First-principles data

According to r2SCAN+rVV10 on r2SCAN geometries, cleavage through a sheet of Cu on Ru sites in the (0001) plane of Ru (P63/mmc) (15.79 Cu per nm² or 1 per primitive cell of the plane, neutral cell, cut between atomic planes 2.13 Å apart) (remark: the same calculation in r2SCAN missed its lab check) has a change in the relaxed work of separation per Cu atom (its segregation energy from the crystal to the new surface, negative if it embrittles) of -0.75 eV and a relative change in the relaxed work of separation (from the pure crystal's) of -29.4 %.